Computed values

NbScMg$_{2}$O$_{6}$ (R3) by HSE06 → calculated band gap 5.4 eV
PdLi$_{3}$Te$_{2}$ (Immm) by r2SCAN → calculated band gap 0.0 eV
Mo4B (Pmmn) by r2SCAN → calculated band gap 0.0 eV
RuAg$_{4}$O$_{5}$ (P$\bar{1}$) by HSE06 → calculated band gap 1.2 eV
InZnCu (Imma) by HSE06 → calculated band gap 0.0 eV
RhSr$_{2}$Se$_{3}$F (Pnma) by r2SCAN → calculated band gap 1.2 eV
CoZnSr$_{2}$O$_{4}$ (P3$_{1}$21) by HSE06 → calculated band gap 2.9 eV
AlCu$_{5}$Na$_{2}$Cs$_{4}$F$_{24}$ (P$\bar{1}$) by r²SCAN+U → calculated band gap 1.5 eV